First-principles data

[DFT-PBE] Ta4Mn9Co3 (space group P-6m2): magnetic moment = 1.17 μB per atom